Q: What does Stillinger-Weber (force field) give for monoclinic ordered CdS0.75Te0.125Se0.125 (Pm) (remark: without LO-TO splitting)?
A: The highest Γ-point phonon frequency is 375 cm^-1.